DFT results

With r2SCAN, we obtain for CaHfO (P-3m1) a volume of 16.8 Å³/atom.